DFT results

orthorhombic cesium rubidium palladium selenide (CsRbPdSe2) in Imm2 by HSE06 hybrid DFT → theoretical widest band gap in the vicinity of the Fermi level 1.808 eV, theoretical highest occupied to lowest unoccupied eigenvalue gap 1.808 eV
hexagonal molybdenum nickel arsenide (MoNiAs) in P-62m, (10-10)-oriented surface, t_film = 20.6 Å by N12 (remark: doubtful: it includes the strain energy of another functional's geometry) → specific surface energy 2.22 J/m²